First-principles data

ωB97M-V/SMD//B3LYP-D4 with no outer waters gives the monocation [Cr(HPO₄)(H₂O)₅]⁺ in water solution (octahedral, quartet, ligand bound by 1 phosphoryl O, protonated at phosphoryl O; ligand, in any protonation state: phosphate) a Wiberg bond order from Cr to the ligand's phosphoryl O of 0.56, a min. Cr–O(aqua) Wiberg bond order (WBO) of 0.29 and a maximum Cr–OH₂ Wiberg bond index of 0.38.